Simulation summary

Q: What does r²SCAN+rVV10 give for one Ir atom on free-standing graphene with a single C vacancy, at 6% biaxial tension (at the transition state for passing through) (remark: the spin state depends on the k-mesh)?
A: The Hirshfeld magnetic moment of Ir is 0.05 Bohr magnetons and the total spin moment of the cell is 0 Bohr magnetons.

Q: What does PBEsol on HSE06 geometries give for Cl at the O position in monoclinic ZrO₂ (charge 0, spin 1/2, on the O site with 3 Zr at a mean 2.09 Å, about C1 symmetry, nucleus: Zr with 7 O at 2.06 to 2.30 Å, 3.3 Å from the atom with the most spin) (remark: hardly checked against measurements for such a metal; the orbital term is left out, and may be large; the isotropic part lacks core polarization)?
A: The Zr-91 spin-dipolar hyperfine constant A_dip (A∥ = A_iso + 2A_dip) is -1.00 MHz.

Task: estimate the ωB97M-V/SMD//B3LYP-D4 result for the aqueous cleavage of the Si-O bond of Si(CH3)2-O in the ring Si(CH3)2O(SiH2O)2 (a cluster model of a low-k organosilicate) by HF (3 extra explicit H2O, [etchant] = 1 M, associative pathway) (remark: this method missed its lab check; in ωB97M-V/SMD it lies below a neighboring minimum, so is no barrier from that side).
Answer: ΔG_TS1 vs. isolated reactants (Si–F bond making plus 2 H transfers, T = 25 °C) 82.4 kJ mol⁻¹ and ΔG(TS2, Si–O cleavage + 2 H transfers) vs. separated reactants at 25 °C 87.0 kJ mol⁻¹

Task: estimate the r²SCAN result for He interstitial migration in NiSi [Pnma, #62] (via kick-out of Si by He, at the rate-limiting saddle point for 3D diffusion, He coordinated by 2 Ni and 1 Si, host Si off-lattice) (remark: rough, from a coarse k-mesh).
Answer: defect relaxation volume 12.6 Å^3

Q: What does B3LYP-D4/C-PCM give for the second intermediate in the aqueous cleavage of the Si-Si bond of SiH2(OH)-SiH2OH (a cluster model of silicon) by HF2⁻ (3 further explicit waters, etchant at 1 mol/L, associative path; at this point: with the bond broken and a new group on the center)?
A: The silicon–silicon separation along the bond to the leaving group is 4.162 Å, the interatomic distance between Si and F in the new bond is 1.631 Å and the angle between the newly formed bond and the leaving-group bond is 99 degrees.

Task: estimate the r²SCAN with HSE06 band edges result for an As interstitial defect in MgO (remark: a lower state may be missing; the host's gap may be too narrow).
Answer: transition level (+/-) above Ev 3.97 eV and transition level (+/-) below Ec 2.56 eV

Q: What does TASK give for CaZn2Al2 [I4/mmm] (remark: not checked against measurements)?
A: The ballistic conductance per unit area across the (001) plane is 0.559 ×10¹⁵ S/m², the ballistic conductance per unit area across the (100) plane is 0.625 ×10¹⁵ S/m², the ballistic conductance per unit area across the (110) plane is 0.624 ×10¹⁵ S/m², the ballistic conductance per unit area across the (101) plane is 0.648 ×10¹⁵ S/m², the ballistic conductance per unit area across the (111) plane is 0.633 ×10¹⁵ S/m² and the ballistic conductance per area, mean over all planes is 0.627 ×10¹⁵ S/m².

Task: estimate the ωB97M-V//ωB97X-D3(BJ) result for the gas-phase dissociation AlH2(iPr)⁻ → AlH(iPr) + H⁻ (remark: not checked against measurements).
Answer: dissociation energy (T = 0 K) 3.05 eV

Task: estimate the HSE06 result for V_O containing one H in amorphous In_1Ga_2Zn_1O_x (avg. over sites) (remark: a learned potential made the glass; not checked against measurements; leaves out levels buried in the valence band, so may be too shallow; some of its traps are shallow in r2SCAN, and may ionise in a larger cell).
Answer: ε_def − E_CBM (occupied Kohn-Sham level), q = -1 -1.14 eV

Q: What does r²SCAN give for an Al–Sb defect pair (Al_Sn–Sb_Sn) in tetragonal rutile SnO₂ (q = 0) (remark: such values missed their lab check)?
A: The average change in oxygen 1s binding energy from its perfect-crystal value for 2 atoms 1.2 Å from the defect center (initial-state approximation) is 0.06 eV, the average change in oxygen 1s binding energy from its perfect-crystal value for 2 atoms 2.5 Å from the defect center (initial-state approximation) is -0.44 eV, the average change in oxygen 1s binding energy from its perfect-crystal value for 2 atoms 2.6 Å from the defect center (initial-state approximation) is 0.46 eV, the average change in oxygen 1s binding energy from its perfect-crystal value for 2 atoms 3.3 Å from the defect center (initial-state approximation) is -0.52 eV, the average change in oxygen 1s binding energy from its perfect-crystal value for 2 atoms 3.4 Å from the defect center (initial-state approximation) is 0.42 eV and the average change in oxygen 1s binding energy from its perfect-crystal value for 2 atoms 4.0 Å from the defect center (initial-state approximation) is 0.02 eV.

Task: estimate the HSE06 on r²SCAN geometries result for an O atom (bonded to 1 In, 1 Ga and 1 Zn; 3.02 Å from the defect) at an O vacancy holding one H (charge +1; as H on metal; the missing O was bonded to 2 In and 2 Zn; nearest metals In at 2.0 Å, Zn at 2.2 Å, Zn at 2.2 Å, In at 2.6 Å and Zn at 3.2 Å) in InGaZnO₄ in the amorphous state (remark: such values missed their lab check; a learned potential made the glass).
Answer: ¹⁷O quadrupolar coupling constant C_Q 3.50 MHz

Q: What does transition-state theory on HSE06-D3(BJ)//r²SCAN+rVV10 give for the reaction HfCl4 → HfCl3* + Cl* at a full inhibitor layer of aniline (bound by aniline → C6H6N* + H*; 1.4 per nm²), less one molecule per cell, on dried amorphous SiO₂ surface exposing strained Si sites (free OH density 1.4 nm⁻²) (1.45 nm² surface unit cell, gas-phase pressure of 10 Pa) (remark: not checked against measurements; one patch of a glass that a learned potential made; the slab has a lower form; with estimated vibrations)?
A: The Arrhenius activation energy for reaction from the adsorbed state (250 °C) is 0.57 eV, the log10(k/s⁻¹) from the adsorbed state at 250 °C is 7.6, the log10 of the rate constant of the reverse reaction in s⁻¹ at 250 °C is -12.6 and the log10 of the reaction probability at 250 °C is 0.0.